Relaxed structures from a DFT study of a free-standing (010) film of 6 cation layers cut from non-polar orthorhombic (Pbcn) ZrO2; indexed on a 5.0 × 5.6 × 5.2 Å cell, with 2 H2O taken up on each face per 26 Å² cell

They can include metastable forms, forms that only their symmetry keeps from distorting, and reference structures, such as a clean host or a free molecule. Many lattices were held, and may come from another functional. Learned potentials proposed many of the starting structures, and made any amorphous part.

A film (8 H, 28 O and 12 Zr atoms), relaxed in r2SCAN+rVV10:
48
Lattice="5.0287 0 0 0 5.183 0 0 0 33.1" pbc="T T F"
H 3.995 2.724 7
H 1.267 1.118 7.746
O 3.616 3.245 7.715
H 2.761 2.764 7.923
O 1.517 1.738 8.44
O 4.015 0.887 8.849
H 4.705 0.169 8.875
O 0.948 4.324 9.145
Zr 4.919 2.686 9.671
Zr 2.313 0.325 10.044
O 3.478 3.85 10.445
O 1.221 1.924 11.052
O 3.754 1.485 11.415
O 1.498 4.68 11.85
Zr 2.709 3.059 12.335
Zr 0.194 0.783 12.744
O 4.025 4.337 13.177
O 1.275 2.359 13.722
O 3.767 1.928 14.049
O 1.023 5.116 14.544
Zr 4.833 3.506 15.006
Zr 2.315 1.224 15.421
O 3.536 4.797 15.872
O 1.249 2.806 16.393
O 3.786 2.376 16.709
O 1.499 0.385 17.229
Zr 2.721 3.958 17.68
Zr 0.202 1.676 18.095
O 4.011 0.067 18.558
O 1.267 3.255 19.052
O 3.759 2.824 19.379
O 1.009 0.846 19.924
Zr 4.838 4.4 20.357
Zr 2.323 2.124 20.767
O 3.534 0.502 21.251
O 1.277 3.697 21.687
O 3.81 3.259 22.049
O 1.552 1.332 22.656
Zr 2.717 4.857 23.058
Zr 0.111 2.496 23.43
O 4.081 0.858 23.956
H 0.324 5.012 24.227
O 1.014 4.295 24.252
O 3.512 3.444 24.661
H 2.268 2.418 25.178
O 1.413 1.937 25.386
H 3.761 4.063 25.355
H 1.032 2.458 26.1

A film (8 H, 28 O and 12 Zr atoms), relaxed in r2SCAN+rVV10:
48
Lattice="5.0287 0 0 0 5.183 0 0 0 32" pbc="T T F"
H 1.387 2.771 6.992
H 3.718 0.36 7.317
O 1.198 3.672 7.277
H 2.074 4.114 7.477
O 3.386 5.024 8.058
O 3.979 2.399 8.347
H 0.202 1.33 8.48
O 0.942 0.687 8.632
Zr 4.939 3.915 9.217
Zr 2.707 1.37 9.57
O 1.643 3.203 10.013
O 4.028 0.038 10.608
O 3.967 2.645 10.907
O 1.642 0.592 11.327
Zr 2.614 3.939 11.879
Zr 4.983 1.314 12.212
O 0.965 3.159 12.74
O 3.622 0.015 13.247
O 3.632 2.608 13.5
O 0.961 0.561 13.964
Zr 4.977 3.899 14.52
Zr 2.635 1.311 14.844
O 1.624 3.151 15.391
O 3.991 0.016 15.876
O 3.992 2.608 16.12
O 1.623 0.56 16.606
Zr 2.635 3.903 17.153
Zr 4.977 1.309 17.477
O 0.961 3.154 18.033
O 3.632 0.019 18.496
O 3.621 2.609 18.75
O 0.965 0.57 19.257
Zr 4.983 3.909 19.783
Zr 2.614 1.351 20.117
O 1.642 3.187 20.669
O 3.966 0.057 21.089
O 4.027 2.633 21.389
O 1.642 0.617 21.984
Zr 2.706 3.965 22.427
Zr 4.938 1.328 22.78
O 0.941 3.283 23.363
H 0.201 3.926 23.517
O 3.978 4.994 23.65
O 3.385 2.437 23.94
H 2.072 1.527 24.521
O 1.197 1.087 24.722
H 3.717 2.956 24.68
H 1.385 0.186 25.008

A film (8 H, 28 O and 12 Zr atoms), relaxed in r2SCAN+rVV10:
48
Lattice="5.0287 0 0 0 5.183 0 0 0 31.8" pbc="T T F"
H 1.461 3.601 7.015
O 1.332 4.561 7.041
H 3.846 1.352 7.051
H 2.217 4.978 7.185
O 3.559 0.874 7.836
O 1.08 1.742 8.242
H 4.909 2.807 8.299
O 4.162 3.456 8.471
Zr 0.222 0.088 9.007
Zr 2.67 2.246 9.413
O 1.618 3.986 9.77
O 3.837 0.686 10.417
O 1.295 1.138 10.764
O 3.527 3.097 11.221
Zr 2.344 4.716 11.681
Zr 4.833 1.821 12.107
O 1.003 3.458 12.516
O 3.763 0.24 13.085
O 1.274 0.679 13.395
O 4.022 2.665 13.906
Zr 0.209 4.283 14.354
Zr 2.722 1.373 14.777
O 1.51 2.992 15.214
O 3.79 4.972 15.749
O 1.248 0.228 16.054
O 3.528 2.208 16.59
Zr 2.317 3.827 17.027
Zr 4.83 0.918 17.45
O 1.016 2.537 17.898
O 3.763 4.522 18.408
O 1.274 4.961 18.718
O 4.033 1.744 19.286
Zr 0.203 3.382 19.696
Zr 2.692 0.487 20.121
O 1.507 2.106 20.582
O 3.74 4.065 21.039
O 1.197 4.517 21.386
O 3.415 1.216 22.032
Zr 2.362 2.957 22.39
Zr 4.81 5.114 22.795
O 0.87 1.747 23.33
H 0.123 2.395 23.502
O 3.951 3.46 23.562
O 1.473 4.329 23.967
H 2.814 0.226 24.616
O 3.699 0.643 24.76
H 3.57 1.603 24.785
H 1.186 3.852 24.753

A film (8 H, 28 O and 12 Zr atoms), relaxed in r2SCAN+rVV10:
48
Lattice="5.0287 0 0 0 5.183 0 0 0 31.8" pbc="T T F"
H 1.191 1.227 7.022
O 3.7 3.201 7.016
H 3.572 4.161 6.991
H 2.814 2.785 7.16
O 1.475 1.704 7.809
O 3.952 0.834 8.211
H 0.125 4.953 8.271
O 0.872 4.304 8.443
Zr 4.81 2.489 8.978
Zr 2.363 0.33 9.385
O 3.416 3.774 9.745
O 1.194 1.889 10.389
O 3.735 1.438 10.736
O 1.501 4.66 11.193
Zr 2.683 3.04 11.654
Zr 0.195 0.752 12.08
O 4.021 4.301 12.491
O 1.262 2.334 13.058
O 3.75 1.895 13.368
O 1.003 5.09 13.876
Zr 4.811 3.476 14.327
Zr 2.298 1.203 14.748
O 3.511 4.765 15.188
O 1.226 2.781 15.722
O 3.766 2.346 16.026
O 1.485 0.361 16.555
Zr 2.698 3.927 16.998
Zr 0.181 1.646 17.417
O 3.998 0.032 17.867
O 1.246 3.229 18.381
O 3.735 2.793 18.694
O 0.983 0.819 19.242
Zr 4.815 4.37 19.672
Zr 2.294 2.101 20.089
O 3.501 0.47 20.549
O 1.253 3.68 21.024
O 3.796 3.229 21.363
O 1.524 1.307 21.963
Zr 2.699 4.83 22.353
Zr 0.1 2.489 22.773
O 4.071 0.837 23.251
H 0.269 4.993 23.488
O 1.009 4.326 23.599
O 3.482 3.434 23.952
H 2.195 2.416 24.56
O 1.32 1.966 24.712
H 3.777 3.958 24.703
H 1.495 1.02 24.809

A film (8 H, 28 O and 12 Zr atoms), relaxed in r2SCAN+rVV10:
48
Lattice="5.0287 0 0 0 5.183 0 0 0 31.9" pbc="T T F"
H 3.515 4.135 7.009
H 1.229 1.198 7.116
O 3.686 3.189 7.105
H 2.811 2.74 7.258
O 1.521 1.722 7.869
O 3.993 0.829 8.222
H 4.734 0.163 8.332
O 0.931 4.318 8.567
Zr 4.901 2.667 9.047
Zr 2.301 0.326 9.468
O 3.476 3.848 9.857
O 1.203 1.926 10.457
O 3.745 1.475 10.797
O 1.496 4.684 11.268
Zr 2.703 3.055 11.731
Zr 0.182 0.784 12.147
O 4.015 4.334 12.578
O 1.265 2.36 13.126
O 3.754 1.924 13.44
O 1.004 5.119 13.95
Zr 4.819 3.505 14.403
Zr 2.301 1.225 14.822
O 3.519 4.794 15.267
O 1.235 2.808 15.796
O 3.775 2.374 16.103
O 1.493 0.388 16.631
Zr 2.709 3.957 17.077
Zr 0.19 1.676 17.495
O 4.008 0.06 17.949
O 1.259 3.256 18.459
O 3.749 2.82 18.774
O 0.999 0.846 19.321
Zr 4.833 4.394 19.752
Zr 2.312 2.124 20.169
O 3.52 0.496 20.63
O 1.272 3.705 21.103
O 3.815 3.254 21.443
O 1.542 1.332 22.043
Zr 2.719 4.856 22.433
Zr 0.119 2.515 22.854
O 4.089 0.864 23.332
H 0.289 5.019 23.569
O 1.028 4.352 23.68
O 3.501 3.46 24.032
H 2.213 2.444 24.641
O 1.338 1.994 24.794
H 3.796 3.985 24.784
H 1.513 1.048 24.891

A film (8 H, 28 O and 12 Zr atoms), relaxed in r2SCAN+rVV10:
48
Lattice="5.0287 0 0 0 5.183 0 0 0 32.4" pbc="T T F"
H 1.186 1.209 7.02
O 3.696 3.181 7.014
H 3.57 4.142 6.989
H 2.81 2.766 7.158
O 1.469 1.685 7.807
O 3.947 0.815 8.21
H 0.12 4.934 8.27
O 0.866 4.284 8.442
Zr 4.804 2.469 8.977
Zr 2.358 0.311 9.383
O 3.41 3.754 9.743
O 1.189 1.87 10.387
O 3.731 1.419 10.733
O 1.496 4.641 11.19
Zr 2.679 3.02 11.652
Zr 0.191 0.733 12.077
O 4.015 4.283 12.488
O 1.256 2.316 13.054
O 3.744 1.877 13.365
O 0.998 5.072 13.873
Zr 4.804 3.459 14.323
Zr 2.291 1.185 14.745
O 3.506 4.749 15.186
O 1.219 2.762 15.716
O 3.759 2.328 16.023
O 1.476 0.341 16.55
Zr 2.692 3.909 16.995
Zr 0.175 1.628 17.413
O 3.986 0.017 17.87
O 1.24 3.208 18.37
O 3.731 2.775 18.692
O 0.979 0.799 19.24
Zr 4.808 4.353 19.671
Zr 2.294 2.08 20.08
O 3.505 0.455 20.562
O 1.249 3.651 21.002
O 3.784 3.211 21.363
O 1.529 1.285 21.97
Zr 2.693 4.809 22.37
Zr 0.088 2.448 22.744
O 4.06 0.809 23.268
H 0.303 4.964 23.539
O 0.993 4.247 23.565
O 3.492 3.396 23.975
H 2.251 2.367 24.486
O 1.396 1.886 24.693
H 3.743 4.015 24.668
H 1.019 2.407 25.411

A film (8 H, 28 O and 12 Zr atoms), relaxed in r2SCAN+rVV10:
48
Lattice="5.0287 0 0 0 5.183 0 0 0 32.4" pbc="T T F"
H 1.187 1.278 7.016
O 3.696 3.251 7.011
H 3.566 4.211 6.983
H 2.811 2.834 7.155
O 1.473 1.755 7.801
O 3.951 0.887 8.208
H 0.124 5.005 8.264
O 0.871 4.356 8.435
Zr 4.81 2.541 8.973
Zr 2.362 0.383 9.379
O 3.416 3.826 9.739
O 1.196 1.942 10.383
O 3.738 1.49 10.732
O 1.504 4.713 11.187
Zr 2.689 3.094 11.649
Zr 0.201 0.806 12.075
O 4.027 4.354 12.487
O 1.271 2.386 13.052
O 3.761 1.948 13.365
O 1.015 5.142 13.87
Zr 4.826 3.528 14.322
Zr 2.312 1.253 14.744
O 3.527 4.819 15.187
O 1.242 2.832 15.715
O 3.782 2.398 16.025
O 1.499 0.411 16.551
Zr 2.717 3.98 16.997
Zr 0.199 1.699 17.414
O 4.01 0.088 17.873
O 1.265 3.279 18.371
O 3.756 2.846 18.695
O 1.005 0.87 19.242
Zr 4.837 4.423 19.674
Zr 2.322 2.148 20.084
O 3.531 0.524 20.567
O 1.276 3.721 21.004
O 3.81 3.281 21.365
O 1.552 1.354 21.974
Zr 2.713 4.876 22.373
Zr 0.108 2.515 22.748
O 4.079 0.878 23.272
H 0.321 5.032 23.543
O 1.012 4.315 23.569
O 3.51 3.465 23.976
H 2.265 2.437 24.493
O 1.41 1.958 24.702
H 3.758 4.084 24.67
H 1.032 2.481 25.417

A film (8 H, 28 O and 12 Zr atoms), relaxed in r2SCAN+rVV10:
48
Lattice="5.0287 0 0 0 5.183 0 0 0 34.1" pbc="T T F"
H 0.986 3.563 7.01
H 3.721 0.321 7.697
O 1.412 3.331 7.841
H 2.294 3.844 7.865
O 3.696 4.597 8.017
H 0.318 1.185 9.011
O 3.998 2.158 9.149
O 1.049 0.527 9.16
Zr 4.955 3.869 9.56
Zr 2.605 1.315 10.317
O 1.467 3.041 10.681
O 3.751 4.848 10.88
O 1.434 0.41 11.971
O 3.668 2.244 11.954
Zr 2.493 3.885 12.462
Zr 5.009 1.238 13.129
O 1.112 2.931 13.615
O 3.855 4.789 13.693
O 1.125 0.32 14.777
O 3.886 2.185 14.772
Zr 0 3.83 15.31
Zr 2.524 1.228 15.953
O 1.39 2.898 16.479
O 3.672 4.772 16.508
O 1.391 0.307 17.618
O 3.672 2.18 17.587
Zr 2.525 3.82 18.143
Zr 0 1.239 18.786
O 1.125 2.912 19.32
O 3.886 4.777 19.322
O 3.854 2.199 20.403
O 1.111 0.342 20.482
Zr 5.008 3.831 20.968
Zr 2.491 1.297 21.635
O 1.433 3.006 22.126
O 3.666 4.839 22.14
O 3.752 2.261 23.215
O 1.468 0.456 23.417
Zr 2.606 3.911 23.778
Zr 4.955 1.285 24.538
O 1.048 3.128 24.936
O 3.998 4.757 24.946
H 0.318 3.786 25.083
O 3.695 2.015 26.079
H 2.292 1.263 26.234
O 1.409 0.752 26.263
H 3.722 2.923 26.399
H 0.982 0.995 27.09
